First-principles data

Formula & Symmetry & Functional & Shear elastic modulus [GPa] & Young modulus [GPa] \\
\hline
monoclinic CaBi$_2$O$_4$ & C2/m, #12 & r2SCAN+rVV10 & 21 & 53 \\
orthorhombic TiSbTe & Immm, #71 & r²SCAN & 53 & 130 \\